- C on O's site with added H near the interface of amorphous Al2O3 on bixbyite In2O3(001), 2.5 Å into the bixbyite In2O3 from interface 1: HSE06 (remark: one site in one model; one charge is only metastable; the passivant doesn't stay bonded at the defect; includes a wider rearrangement of the stack; its depth differs with its charge; this method missed its lab check) +5/+4 thermodynamic transition level with respect to the VBM of bixbyite In2O3 2.93 eV, +3/+2 thermodynamic transition level with respect to the VBM of bixbyite In2O3 4.12 eV, +3/-1 thermodynamic transition level with respect to the VBM of bixbyite In2O3 2.88 eV